A Ga atom (neighbours O at 1.79, 1.85 and 1.90 Å; nearest metal Ga at 3.00 Å; 1.89 Å from the defect) with the most spin in its sphere at an O vacancy (charge +1; the missing O was bonded to 1 In, 1 Ga and 2 Zn; nearest metals Ga at 1.9 Å, Zn at 2.2 Å, Zn at 2.3 Å, In at 2.4 Å and Zn at 3.3 Å) in amorphous InGaZnO4 was studied in LAK on r²SCAN geometries (remark: not checked against measurements; a learned potential made the glass; it may ionize in a larger cell; the isotropic part lacks core polarization; this form is never the stable one in HSE06), where its isotropic hyperfine parameter for ⁶⁹Ga equals 1698 MHz, its principal hyperfine parameter Aii(⁶⁹Ga), smallest by absolute value equals 1627 MHz, its intermediate-magnitude principal value of the ⁶⁹Ga hyperfine tensor equals 1629 MHz and its largest-magnitude principal component of the gallium-69 hyperfine interaction equals 1837 MHz.